Simulation summary

With HSE06, we obtain for Al5N2P3 in R3m, rhombohedral (under uniaxial strain of -1.6% in the [11-20] direction) a calculated energy gap of 0.43 eV. With LDA, we obtain for Cu2Co2PtMn in P4/mmm, tetragonal an electronic density of states near the Fermi level (within about 0.4 eV) of 1.242 states/eV per atom, a spin polarisation in the vicinity of the Fermi level of -51.58 % and a maximum local spin moment of 3.030 μ_B. With PET-OMat-S (machine-learned potential), we obtain for Si2GeSn in Fmm2 (+0.5% uniaxial strain along [001]) a V/N of 26.1 Å^3/atom. Calculations on CdHfO3 in R-3, rhombohedral (in the CaHfO3 lattice) with PBEsol (remark: without LO-TO splitting) yield a highest phonon wavenumber at q = 0 (without LO–TO splitting) of 626 1/cm. Calculations on AuGaI4 in I-4 with WC yield a V/N of 37.5 Å^3/atom. With PET-MAD-S 1.6 (machine-learned potential), we obtain for NbIrZn in P-6m2, hexagonal a lowest zone-center optical phonon frequency (negative if imaginary) of -39.44 1/cm. With evGW0@r2SCAN, we obtain for NaCl-type MgSe a calculated energy gap of 3.33 eV. In experiments on MgSe (zinc blende, F-43m), the band gap is 4.05 eV (300 K). Calculations on BaSrPtGa in R3m, rhombohedral with r²SCAN yield a formation enthalpy of -0.72 eV per atom. Calculations on Cd3BeS3Te in P3m1, trigonal with PBEsol yield a formation enthalpy of -0.52 eV per atom. Calculations on BaRuSb in P4/nmm, tetragonal with PBEsol yield a V/N of 27.1 Å^3/atom. With r²SCAN, we obtain for Nb8Ni3Ru in C2/m, monoclinic (under biaxial strain of -1% in the (001) plane) a maximum distance from Ni to its first-shell neighbors of 2.834 angstrom and an ε_⊥ (normal to the (001) plane) of 1.097 %. With HSE06, we obtain for Sc3In2Al in P4/mmm, tetragonal an electronic density of states near the Fermi level (within about 0.2 eV) of 0.533 states/eV per atom. Calculations on ordered W0.5Mo0.5Si in P-6m2, hexagonal with LDA yield an electronic density of states near the Fermi level (within about 0.2 eV) of 0.345 states/eV per atom and an avg. Fermi velocity v_F of 4.570 10⁵ m/s. With PET-OMAD-S (machine-learned potential), we obtain for ordered GaSe1.75S0.25 in P1, triclinic a V/N of 23.9 Å^3/atom. Calculations on ordered MgS0.5Te0.5 in P3m1, trigonal (under uniaxial strain of -3% in the [0001] direction) with PBEsol yield an E(ε) − E(0) of 3.385 meV per atom and an applied uniaxial stress (σ > 0 for tension) of -1.243 GPa. With vdW-DF-cx, we obtain for SrAg2Zn in R3m, rhombohedral an electronic density of states near the Fermi level (within about 0.2 eV) of 0.418 states/eV per atom and an avg. Fermi velocity v_F of 7.810 10⁵ m/s. Calculations on Mn2RhGe in P4/mmm, tetragonal with PBEsol yield a calculated energy gap of 0.00 eV. With r2SCAN+rVV10, we obtain for Zr2PdN in R3m, rhombohedral a formation enthalpy of -1.23 eV per atom. With r²SCAN, we obtain for Ba2ZrTiN4 in P4mm, tetragonal a V/N of 17.1 Å^3/atom. Calculations on Ta2W2Cu in I4/mmm, tetragonal with PET-OMat-S (machine-learned potential) yield a B_0 of 223 GPa. With r²SCAN, we obtain for SrInB2O6 in R-3, rhombohedral a lowest zone-center optical phonon frequency (negative if imaginary) of 112.6 1/cm. Calculations on Ca3Al2Te6 in R3 (-2% biaxial strain in the (0001) plane) with DD-RSH-CAM yield a calculated energy gap of 2.01 eV. With HSE06, we obtain for ZrCo2In in Immm, orthorhombic (remark: doubtful) a V/N of 16.6 Å^3/atom. Calculations on MgWS4 in P2/c, monoclinic (under biaxial strain of -4.5% in the (100) plane) with LDA yield an E(ε) − E(0) of 25.64 meV per atom and a mean in-plane stress (negative in compression) of -4.594 GPa. With PBEsol, we obtain for MgAu2Ga in P4/mmm, tetragonal a calculated energy gap of 0.00 eV. Calculations on ZrCuGe2 in P4/nmm, tetragonal with mBEEF yield a V/N of 16.1 Å^3/atom. With HSE06, we obtain for Ti2IrSi2 in Immm, orthorhombic an electronic density of states near the Fermi level (within about 0.2 eV) of 0.571 states/eV per atom. Calculations on CaIn2O4 in Fd-3m with HSE06 (remark: doubtful) yield an orientationally averaged effective hole mass (harmonic average) of 1.721 mₑ. With vdW-DF2, we obtain for RbMg4Sb3 in P4/mmm, tetragonal (pressure: 2 GPa) a lowest zone-center optical phonon frequency (negative if imaginary) of 53.12 1/cm. Calculations on 2H-ScCuO2 in P63/mmc (+1.12% shear strain between [0001] and [11-20]) with HSE06 yield a calculated energy gap of 3.69 eV. In experiments on unstrained ScCuO2 (phase not stated), the band gap is 3.5 eV. With r²SCAN, we obtain for Lu2Sc4TaO12 in P1 (remark: doubtful: the average over energy may be far from the value at the Fermi level itself, and can even change the other way) an electronic density of states near the Fermi level (within about 0.4 eV) of 0.551 states/eV per atom. With PBEsol, we obtain for BaCuGaSn2 in I4mm, tetragonal a B_0 of 58 GPa.